[r2SCAN] Ga5N2As3 (R3m), P = 6 GPa: change in volume = -5.610 %
[r2SCAN] CdHg3Te4 (I-42m), at 2 GPa: change in volume = -4.358 %
[HSE06] YSc2AlN4 (yttrium scandium aluminum nitride) (R-3m), P = 6 GPa: change in volume = -2.662 %
[r2SCAN] B3N2P (I-4m2), P = 6 GPa: change in volume = -2.072 %
[r2SCAN] MgZnSe2 (R3m), at 1.5 GPa: change in volume = -2.482 %
[r2SCAN] ordered GaAs0.5Sb0.5 (P3m1), P = 4 GPa: change in volume = -5.724 %
[r2SCAN] TiSi3C4 (P-4m2), P = 16 GPa: change in volume = -6.525 %
[PBEsol] rhombohedral BaTiO3 (R3m), at 16 GPa: change in volume = -8.411 %